With HSE12, we obtain for Bi substituting for Cu in orthorhombic Cu2GeSe3 (Imm2) (1 in 10) (remark: doubtful: the average over energy may be far from the value at the Fermi level itself, and can even change the other way) an electronic density of states near the Fermi level (within about 0.4 eV) of 0.013 states/eV per atom. With PBEsol+DMFT, we obtain for a substitutional Rb impurity at the Cs site (Rb$_\text{Cs}$) in Cs$_2$MoCl$_4$Br$_2$ (I4/mmm, tetragonal) (1 in 8) a maximum long-time d-shell magnetic moment in the paramagnetic phase of 1.877 Bohr magnetons and a highest instantaneous on-site magnetic moment of the d electrons of 2.284 Bohr magnetons. With AM05, we obtain for a neutral vacancy on the Pt sublattice (V$_\text{Pt}$) (site 1 of 3) in Ca$_2$Pt$_4$Zn$_3$Ga (P$\bar{4}$m2, tetragonal) (30-atom cell, from the pure elements) (remark: doubtful: it includes the strain energy of another functional's geometry) a defect formation enthalpy ΔH$_f$ of 1.93 eV. Calculations on a neutral C interstitial (C$_\text{i}$) in LaPt$_2$ZnSi (P4/nmm, tetragonal) (30-atom cell) with r²SCAN yield an electronic density of states near the Fermi level (within about 0.4 eV) of 0.518 states/eV per atom. With r²SCAN, we obtain for a substitutional Au impurity at the Hg site (Au$_\text{Hg}$) (site 3 of 5) in CdHg$_5$Te$_6$ (P1, triclinic) (1 in 10) a theoretical E$_{gap}$ (HOMO-LUMO) of 0.000 eV. With HISS, we obtain for the (010) surface of Cd3ZnS3Te (Cm) (8.3 Å film) a theoretical E$_g$ of 3.07 eV. Calculations on Ni substituting for Rh (next to 8 Rh and 4 V) in VRh6Ga (P4/mmm) (1 in 24) with r2SCAN+rVV10 yield a substitution energy of 0.14 eV. Calculations on a substitutional Zr impurity at the Sr site (Zr$_\text{Sr}$) in cubic SrTiO$_3$ (Pm$\bar{3}$m, cubic) (12.5% Zr) with GGA-PBEsol (remark: doubtful: the moment doesn't fit the electron count, so bands are partly filled on this k-mesh) yield a total magnetization of the cell of 0.667 Bohr magnetons and a largest local magnetic moment (spin contribution) of 0.281 Bohr magnetons.